compound, case, method, remark, isotropic hyperfine interaction constant of the ¹⁷O nucleus [MHz], principal ¹⁷O hyperfine coupling constant of smallest magnitude [MHz], principal ¹⁷O HFCC (middle in magnitude) [MHz], largest-magnitude principal component of the oxygen-17 hyperfine interaction [MHz]
amorphous InGaZnO4 (cooled at 3 K/ps), "O atom (neighbours Ga at 1.83 Å (which has 3 O), Zn at 1.92 Å (4 O), In at 2.08 Å (5 O); 2.78 Å from the defect) at an O vacancy (charge +1; the missing O was bonded to 2 Ga and 1 Zn; nearest metals Ga at 1.6 Å, Zn at 1.7 Å, Ga at 2.1 Å, Zn at 3.6 Å and Zn at 3.6 Å)", LAK on r²SCAN geometries, not checked against measurements; a learned potential made the glass; this form is never the stable one in HSE06, -34.9, -25.3, -25.7, -53.6